Within DFT (PBEsol), KSr3Ge4 (Pmm2) is found to have a theoretical density of 4.30 g/cc and a N(EF) of 0.29 per eV per atom.